Formula & System & Functional & Remark & Change in adsorption energy relative to the clean surface (positive = weaker binding) [eV] \\
\hline
SiHCl$_{3}$ on Si-terminated tetragonal MoSi$_{2}$(112) with 2.4 (CH$_{3}$)$_{3}$CN nm⁻² preadsorbed & slab cell with a surface area of 1.65 nm² & optB88-vdW//rev-vdW-DF2 & the same calculation in rev-vdW-DF2 missed its lab check on clean surfaces; the clean surface's cell may differ in width & -0.01 \\
SiH$_{3}$CH$_{3}$ on Si-terminated C54 TiSi$_{2}$(111) with 5.9 preadsorbed I atoms per nm² & slab cell with a surface area of 1.36 nm² & rev-vdW-DF2 & this method missed its lab check on clean surfaces; the layer has a lower arrangement that the search missed; it binds differently on the clean surface & 0.09 \\
Si$_{3}$H$_{8}$ on Ni/Si-terminated NiSi(111) with preadsorbed acac (1.9 nm⁻²) & 1.54 nm² cell, acac: acetylacetonate & optB88-vdW//rev-vdW-DF2 & the same calculation in rev-vdW-DF2 missed its lab check on clean surfaces; an adsorbed state may be short-lived; the clean surface's cell may differ in width & -0.02 \\
Rh(cod)Cp adsorbed on Rh(211) precovered with 7.9 NH per nm² & 1.78 nm² cell, cod: 1,5-cyclooctadiene & r²SCAN+rVV10//rev-vdW-DF2 & the same calculation in rev-vdW-DF2 missed its lab check on clean surfaces; the slab's lower magnetic state isn't used; it binds differently on the clean surface & 2.48 \\
AlCl3 adsorbed on Al-terminated γ-TiAl(110) precovered with 4.4 N(CH3)2 per nm² & slab cell with a surface area of 1.37 nm² & r²SCAN+rVV10//rev-vdW-DF2 & the same calculation in rev-vdW-DF2 missed its lab check on clean surfaces; the surface itself rearranges; the layer rearranges into a higher form than its reference, and a lower one may exist; the slab's lower magnetic state isn't used; it binds differently on the clean surface & 1.02 \\
Al(CH3)2Cl adsorbed on Al-terminated RuAl(100) precovered with 1.9 chd per nm² & 1.61 nm² cell, chd: 1,3-cyclohexadiene & r²SCAN+rVV10//rev-vdW-DF2 & the same calculation in rev-vdW-DF2 missed its lab check on clean surfaces; the clean surface's cell may differ in width & -0.08 \\
Ir(acac)3 adsorbed on Ir(111) precovered with 15.5 Zn per nm² & 1.61 nm² cell, acac: acetylacetonate & optB88-vdW//rev-vdW-DF2 & the same calculation in rev-vdW-DF2 missed its lab check on clean surfaces; the clean surface was searched harder than the layer; it binds differently on the clean surface & 1.51 \\
CH$_{3}$OH adsorbed on Ru(10-15) precovered with 1.2 dmbd per nm² & 1.69 nm² cell, dmbd: 2,3-dimethylbutadiene & rev-vdW-DF2 & this method missed its lab check on clean surfaces; the clean surface's cell may differ in width & 0.07 \\